formula; case; method; remark; shortest nonbonded distance from C of the adsorbed species to Ti of the substrate surface [Å]; largest change in C-H bond length on adsorption [Å]
CH4 adsorbate on fluorinated anatase TiO2(001), σ(terminal F) = 4.7 nm⁻²; molecularly adsorbed at 0.78 per nm²; r²SCAN+rVV10; the real surface's reconstruction is left out; 3.67; 0.002